Formula & Space group & Method & Calculated band gap [eV] & experiment \\
\hline
K$_5$ClF$_4$ & R$\bar{3}$m, rhombohedral & HSE & 6.06 & - \\
sodium copper magnesium fluoride Na$_2$CuMgF$_6$ & P2$_1$/c, monoclinic & r²SCAN+U & 2.88 & - \\
sodium silver thorium selenide Na$_2$Ag$_2$ThSe$_4$ & C2/m, monoclinic & HSE & 1.85 & - \\
orthorhombic CeFe2SiC & Cmcm & HSE & 0.00 & - \\
Cm$_3$Re$_2$O$_{10}$ & C2/m, monoclinic & HSE & 1.18 & - \\
potassium thallium chloride K$_3$TlCl$_6$ & P2$_1$/c, monoclinic & HSE & 3.95 & - \\
FrCaPS$_4$ & P2$_1$/m, monoclinic & HSE & 3.71 & - \\
rubidium cerium gold telluride RbCeAuTe$_3$ & Cmcm, orthorhombic & r²SCAN+rVV10 & 0.46 & - \\
calcium nickel phosphide Ca$_2$Ni$_3$P$_4$ & P$\bar{4}$m2, tetragonal & r²SCAN & 0.00 & - \\
CsBr$_2$F$_{11}$ & I4/mcm, tetragonal & HSE & 4.44 & - \\
La$_2$Al$_2$GeS$_8$ & Cmc2$_1$, orthorhombic & r²SCAN & 2.19 & - \\
Cs$_3$Ba$_4$(CO$_3$)$_3$F$_5$ & P6$_3$mc, hexagonal & HSE & 6.74 & - \\
cesium potassium sodium selenide Cs$_2$KNaSe$_2$ & Ibam, orthorhombic & HSE & 3.08 & - \\
Cs$_4$Re$_6$(CN)$_4$S$_9$ & P$\bar{1}$, triclinic & HSE & 2.20 & - \\
CdSe & Pm-3n & HSE & 1.66 & CdSe (phase not stated): band gap = 1.8 eV (300 K, direct; wurtzite or zinc blende not distinguished) \\
Sc-Zr-Ni compound Sc$_2$Zr$_3$Ni$_4$ & P2$_1$/c, monoclinic & r²SCAN & 0.00 & - \\